Calculated properties

When a (112̄0) slab of Co₂NiCu (P3m1, No. 156) (7.4 Å film) is calculated with PBEsol, the calculated band gap is 0.0 eV.

We ran PBEsol on neutral interstitial Cu in copper sulphate (CuSO₄) (Pnma, No. 62) (48-atom cell, from the pure elements) (remark: not the ground state) and found that its formation energy is 0.3 eV.

When the (001) surface of CrAl2 (I41/amd) (5.8 Å film) is calculated with HSE06 (remark: doubtful), the work function is 4.5 eV.

We ran PBEsol on a neutral Nb-on-Mo antisite defect in NbMo₂Si₆ (C222, No. 21) (36-atom cell) and found that its density of states within about 0.4 eV of the Fermi level is 0.288 states/eV per atom.